DFT results

the reaction C2H5* + O* → C2H4* + OH* on Rh(111)
functional: harmonic transition-state theory on rev-vdW-DF2
remark: this method missed its lab check on barriers
log10 of the forward rate constant in s⁻¹ at 200 °C, per site at unit coverages: 2.8
log10 of the forward rate constant in s⁻¹ at 300 °C, per site at unit coverages: 4.5
log10 of the forward rate constant in s⁻¹ at 400 °C, per site at unit coverages: 5.7
log10 of the reverse reaction rate per site in s⁻¹ at unit coverages and 300 °C: 3.7

elementary step CH3CH(CH2)CH3* → CH3C(CH2)CH3* + H* at the Al/Ir-terminated (110) surface of IrAl
functional: harmonic transition-state theory on rev-vdW-DF2
remark: this method missed its lab check on barriers
log₁₀ of the forward rate constant kf (s⁻¹) at 200 °C: 9.1
log₁₀ of the forward rate constant kf (s⁻¹) at 300 °C: 9.8
log₁₀ of the forward rate constant kf (s⁻¹) at 400 °C: 10.4
log10 of the reverse reaction rate per site in s⁻¹ at unit coverages and 300 °C: 3.9